Calculated properties

According to r2SCAN+rVV10, the etch step (*Ge)SiHCl2 + HCl(g) → *GeH + SiHCl3(g) (HCl breaking the last Si-Ge back bond) on Ge(111) surface with each topmost Ge atom bonded to one H atom (1.25 nm² surface cell) has a Si-Cl distance at the transition state (a bond that the reaction forms) of 2.73 Å, a Ge-H distance at the transition state (a bond that the reaction forms) of 1.83 Å, a chlorine–hydrogen separation in the transition state for the bond that breaks of 1.82 Å, a silicon–germanium separation in the transition state for the bond that breaks of 2.71 Å and a lower bound on the imaginary frequency of the transition state of 566 cm-1.
According to r2SCAN+rVV10, the etch step (*N)2SiF2 + HCl(g) → (*N)SiClF2 + *NH (HCl breaking the Si-N back bond; once the site has reacted with 1 HF) on amorphous Si3N4 with NH2 and NH surface densities of 4.3 and 4.3 nm⁻² (at the Si atom initially bonded to two F (1.59, 1.60 Å) and two N (1.71, 1.73 Å), 1.71 Å bond cleaved, 1.16 nm² surface cell) (remark: one patch of a glass that a learned potential made; one site of one small amorphous model; the saddle covers only a later part of the step; the saddle may be that of another motion; the surface is metastable, as it has a lower form) has a Si-Cl distance at the transition state (a bond that the reaction forms) of 2.30 Å, a N-H distance at the transition state (a bond that the reaction forms) of 1.03 Å, a chlorine–hydrogen separation in the transition state for the bond that breaks of 2.24 Å and a silicon–nitrogen separation in the transition state for the bond that breaks of 1.92 Å.